DFT results

When one CH4 molecule in amorphous-phase As2Se3 (at the limiting aperture of a single model cell, centered 2.43 Å from the closest atom of the undeformed glass, with a nearest contact of 2.44 Å from diffusant H to network Se) is calculated with PBE0-D3(BJ) on r2SCAN+rVV10 geometries (remark: not checked against measurements; a learned potential made the glass; a lower path may be missing), the activation energy for permeation, from the gas phase to the top of the easiest path through the glass is 0.60 eV and the diffusion barrier (highest point on the lowest-barrier path through the glass, relative to the lowest-energy site) is 0.86 eV.

When one Ne atom in amorphous MgSiO3 (at one cell's bottleneck, in a ring of 2 Mg, 3 Si and 5 O atoms, centred 2.03 Å from the nearest atom of the undisturbed glass, closest contact Ne to O 2.31 Å) is calculated with r2SCAN on r2SCAN+rVV10 geometries (remark: not checked against measurements; a learned potential made the glass; bonds of the glass change), the activation energy for permeation, from the gas phase to the top of the easiest path through the glass is 1.46 eV and the diffusion barrier (highest point on the lowest-barrier path through the glass, relative to the lowest-energy site) is 1.37 eV.

We ran r2SCAN on r2SCAN+rVV10 geometries on one N2 molecule in amorphous-phase LaAlO3 (at the limiting aperture of a single model cell, centered 1.44 Å from the closest atom of the undeformed glass, with a nearest contact of 2.56 Å from diffusant N to network O) (remark: not checked against measurements; a learned potential made the glass; bonds of the glass change; what the saddle joins is unconfirmed; the barrier is only a lower bound for its path; a lower path may be missing; the top is approximate, as no saddle converged) and found that its activation energy for permeation, from the gas phase to the top of the easiest path through the glass is 3.10 eV.

We ran r2SCAN+rVV10 on one Kr atom in amorphous-phase GeS2 (at the limiting aperture of a single model cell, centered 2.36 Å from the closest atom of the undeformed glass, with a nearest contact of 3.19 Å from diffusant Kr to network S) (remark: not checked against measurements; a learned potential made the glass; what the saddle joins is unconfirmed; the barrier is only a lower bound for its path) and found that its activation energy for permeation, from the gas phase to the top of the easiest path through the glass is 0.81 eV, its diffusion barrier (highest point on the lowest-barrier path through the glass, relative to the lowest-energy site) is 1.01 eV and its zero-point contribution to the permeation barrier is 0.01 eV.

When one Ar atom in amorphous-phase Y2Si2O7 (at one cell's bottleneck, in a ring of 3 Y, 2 Si and 5 O atoms, centred 1.37 Å from the nearest atom of the undisturbed glass, closest contact Ar to O 2.49 Å) is calculated with r2SCAN+rVV10 (remark: not checked against measurements; a learned potential made the glass; bonds of the glass change), the activation energy for permeation, from the gas phase to the top of the easiest path through the glass is 3.86 eV, the diffusion barrier (highest point on the lowest-barrier path through the glass, relative to the lowest-energy site) is 3.16 eV and the zero-point contribution to the permeation barrier is 0.03 eV.

We ran rev-vdW-DF2 on r2SCAN+rVV10 geometries on one Ar atom in amorphous-phase AlN (at one cell's bottleneck, in a ring of 6 Al and 6 N atoms, centred 1.68 Å from the nearest atom of the undisturbed glass, closest contact Ar to N 2.36 Å) (remark: not checked against measurements; a learned potential made the glass; bonds of the glass change; a lower path may be missing) and found that its activation energy for permeation, from the gas phase to the top of the easiest path through the glass is 7.36 eV and its diffusion barrier (highest point on the lowest-barrier path through the glass, relative to the lowest-energy site) is 4.03 eV.

When one Ar atom in amorphous-phase Hf2Si2O5N2 (at the limiting aperture of a single model cell, centered 1.04 Å from the closest atom of the undeformed glass, with a nearest contact of 2.51 Å from diffusant Ar to network O) is calculated with r2SCAN on r2SCAN+rVV10 geometries (remark: not checked against measurements; a learned potential made the glass; bonds of the glass change; what the saddle joins is unconfirmed; the top is approximate, as no saddle converged), the activation energy for permeation, from the gas phase to the top of the easiest path through the glass is 4.84 eV and the diffusion barrier (highest point on the lowest-barrier path through the glass, relative to the lowest-energy site) is 4.91 eV.

When one NO molecule in low-k organosilicate glass (SiCOH) with a 1:1 CH3:Si ratio (Si22C22O33H66 supercell) (at the limiting aperture of a single model cell, centered 2.22 Å from the closest atom of the undeformed glass, with a nearest contact of 2.39 Å from diffusant O to network H) is calculated with rev-vdW-DF2 on r2SCAN+rVV10 geometries (remark: not checked against measurements; the glass is a bond-switching model; the search can miss sites where the gas takes an electron or reacts; the gas only turns or shifts at the saddle; the barrier is only a lower bound for its path; a lower path may be missing), the activation energy for permeation, from the gas phase to the top of the easiest path through the glass is 0.16 eV and the diffusion barrier (highest point on the lowest-barrier path through the glass, relative to the lowest-energy site) is 0.41 eV.

We ran r2SCAN+rVV10 on one H2O molecule in amorphous ZrSiO4 (at one cell's bottleneck, in a ring of 4 Zr, 2 Si and 6 O atoms, centred 2.03 Å from the nearest atom of the undisturbed glass, closest contact H to O 1.63 Å) (remark: not checked against measurements; a learned potential made the glass; for the intact gas, which may also react with the glass; a lower path may be missing) and found that its activation energy for permeation, from the gas phase to the top of the easiest path through the glass is 0.83 eV, its diffusion barrier (highest point on the lowest-barrier path through the glass, relative to the lowest-energy site) is 2.23 eV and its zero-point contribution to the permeation barrier is 0.13 eV.

When one He atom in amorphous silicon nitride with excess silicon and 13 at.% incorporated H (SiN:H, simulated as Si52N56H16) (at one cell's bottleneck, in a ring of 9 Si and 5 N atoms, centred 1.33 Å from the nearest atom of the undisturbed glass, closest contact He to H 1.87 Å) is calculated with r2SCAN+rVV10 (remark: not checked against measurements; the glass is a bond-switching model), the activation energy for permeation, from the gas phase to the top of the easiest path through the glass is 0.98 eV, the diffusion barrier (highest point on the lowest-barrier path through the glass, relative to the lowest-energy site) is 1.01 eV and the zero-point contribution to the permeation barrier is 0.06 eV.

When one triplet O2 molecule in amorphous ZrO2 (at one cell's bottleneck, centred 1.53 Å from the nearest atom of the undisturbed glass, closest contact O to Zr 2.12 Å) is calculated with r2SCAN on r2SCAN+rVV10 geometries (remark: not checked against measurements; a learned potential made the glass; bonds of the glass change; the search can miss sites where the gas takes an electron or reacts; for the intact gas, which may also react with the glass; the gas reacts beyond the saddle; a lower path may be missing), the activation energy for permeation, from the gas phase to the top of the easiest path through the glass is 4.54 eV.

When one He atom in amorphous-phase GeSe2 is calculated with PBE0-D3(BJ) on r2SCAN+rVV10 geometries (remark: not checked against measurements; a learned potential made the glass), the median Ea for permeation (highest transition state on the easiest route through the glass vs. the free gas, n = 5 cells) is 0.25 eV and the 5-cell median of the bottleneck energy on the easiest diffusion path through the glass, relative to the most stable site is 0.29 eV.

When one NH3 molecule in SiOₓ glass (x = 1.5, simulated as Si44O66) (at one cell's bottleneck, in a ring of 8 Si and 7 O atoms, centred 1.72 Å from the nearest atom of the undisturbed glass, closest contact H to O 1.90 Å) is calculated with rev-vdW-DF2 on r2SCAN+rVV10 geometries (remark: not checked against measurements; the glass is a bond-switching model; for the intact gas, which may also react with the glass), the activation energy for permeation, from the gas phase to the top of the easiest path through the glass is 0.58 eV and the diffusion barrier (highest point on the lowest-barrier path through the glass, relative to the lowest-energy site) is 1.19 eV.